Simulation summary

Task: estimate the rev-vdW-DF2 result for SiH8 (I-4m2, no. 119) (pressurized to 1 GPa).
Answer: lowest optical-branch frequency at the BZ center (negative for an imaginary mode) 94.34 cm⁻¹